First-principles data

Crystal	Symmetry	Method	Result
In3O7P	R3m	DFT-r2SCAN	average partial charge on indium by Bader partitioning 2.01 e; average partial charge on phosphorus by Bader partitioning 3.88 e; average partial charge on oxygen by Bader partitioning -1.42 e
CuPd3Sb8	R-3	DFT-r2SCAN	average partial charge on palladium by Bader partitioning -0.54 e; average partial charge on copper by Bader partitioning -0.12 e; average partial charge on antimony by Bader partitioning 0.22 e
InLiAs	P-3m1	DFT-r2SCAN	average partial charge on lithium by Bader partitioning 0.87 e; average partial charge on indium by Bader partitioning 0.58 e; average partial charge on arsenic by Bader partitioning -1.45 e
MgZn2-type Re2Sc	-	DFT-r2SCAN	average partial charge on scandium by Bader partitioning 1.60 e; average partial charge on rhenium by Bader partitioning -0.80 e
RbCrF6	R-3	r2SCAN+U	average partial charge on rubidium by Bader partitioning 0.95 e; average partial charge on chromium by Bader partitioning 2.49 e; average partial charge on fluorine by Bader partitioning -0.57 e
KGaH3BP2O10	C2/c	DFT-r2SCAN	average partial charge on potassium by Bader partitioning 0.88 e; average partial charge on gallium by Bader partitioning 2.12 e; average partial charge on hydrogen by Bader partitioning 0.64 e; average partial charge on boron by Bader partitioning 2.46 e; average partial charge on phosphorus by Bader partitioning 3.90 e; average partial charge on oxygen by Bader partitioning -1.52 e
Cu4Hf2ScSi4	Immm	DFT-r2SCAN	average partial charge on scandium by Bader partitioning 1.53 e; average partial charge on hafnium by Bader partitioning 1.60 e; average partial charge on copper by Bader partitioning -0.41 e; average partial charge on silicon by Bader partitioning -0.77 e
K2Si2S5	C2/c	r2SCAN+rVV10	average partial charge on potassium by Bader partitioning 0.85 e; average partial charge on silicon by Bader partitioning 2.69 e; average partial charge on sulfur by Bader partitioning -1.42 e
CdYLiBr6	P-31c	r2SCAN+rVV10	average partial charge on lithium by Bader partitioning 0.92 e; average partial charge on yttrium by Bader partitioning 2.10 e; average partial charge on cadmium by Bader partitioning 1.09 e; average partial charge on bromine by Bader partitioning -0.69 e
Rh3Ni3MgP4	P-6m2	DFT-r2SCAN	average partial charge on magnesium by Bader partitioning 1.68 e; average partial charge on nickel by Bader partitioning 0.08 e; average partial charge on rhodium by Bader partitioning -0.05 e; average partial charge on phosphorus by Bader partitioning -0.44 e
Sr2MnPt4Sn3	P-4m2	DFT-r2SCAN	average partial charge on strontium by Bader partitioning 1.45 e; average partial charge on manganese by Bader partitioning 0.80 e; average partial charge on platinum by Bader partitioning -1.31 e; average partial charge on tin by Bader partitioning 0.51 e
IrNi2	Cmcm	DFT-r2SCAN	average partial charge on nickel by Bader partitioning 0.20 e; average partial charge on iridium by Bader partitioning -0.40 e